Calculated properties

* 5-layer stack of BN in Ab Ba Ac Ba Ab stacking, sites lettered from the bottom, anions in capitals: optB86b-vdW (remark: not checked against measurements) VBM relative to the vacuum level above -6.007 eV, energy of the conduction band bottom with the top-side vacuum level set to zero -1.714 eV
* gaseous CrO2Cl2, name: dichlorodioxochromium: ωB97X-D3(BJ) q_Hirshfeld(Cr) 0.70 e, Hirshfeld charge q(O) per atom -0.23 e, Hirshfeld charge q(Cl) per atom -0.12 e
* adsorbed HCHO on β-phase Mo₂N(001) with a mixed Mo–N termination: detailed balance with unit sticking on r2SCAN+rVV10//rev-vdW-DF2 (remark: the same calculation in rev-vdW-DF2 missed its lab check on binding energies) log10(kd/s⁻¹) for desorption at 200 °C -9.2, log10(kd/s⁻¹) for desorption at 300 °C -4.6, log10(kd/s⁻¹) for desorption at 400 °C -1.4
* uncovered TiN(100) compared with amorphous SiO₂ having an OH density of 4.1 nm⁻², initial uptake of MoOCl4 after the inhibitor pyridine (100 Pa; a full layer wherever it stays), precursor at 10 Pa: transition-state theory on rev-vdW-DF2//r2SCAN+rVV10 (no better than guessing on published processes) (remark: this method missed its lab check on sticking probabilities; first steps on ideal surfaces, not a film's selectivity; one patch of a glass that a learned potential made; the limits are for a further step that takes 1 s or no time; the slab has a lower form; this approach missed its lab check on selectivity; uptake on TiN(100) may be too high) lower limit of log10(uptake rate on TiN(100) / uptake rate on SiO₂) at 400 °C -1.5, upper-bound log10 uptake-rate ratio TiN(100)/SiO₂ at 400 °C 2.9